Calculated properties

At the r2SCAN meta-GGA level, the 180° (100) wall between ferroelectric domains of Pca21 orthorhombic HfO₂ (wall preserving the tetragonal pattern but offsetting the polar layers by half a cell, Δa/a = -1.5% and Δb/b = 0% at right angles to the polar axis) (remark: not checked against measurements; the saddle didn't converge) shows a barrier to translate the whole wall by one step with each O remaining in its original cation tetrahedron of 9.7 mJ/m². At the HSE06 on r²SCAN+rVV10 geometries level, the 180° DW parallel to (112̄0) in R3c LiTaO₃ (180° Y wall under -2% basal-plane biaxial strain) (remark: not checked against measurements) shows a Peierls energy barrier for one-step translation of the whole domain wall of 31.1 mJ/m².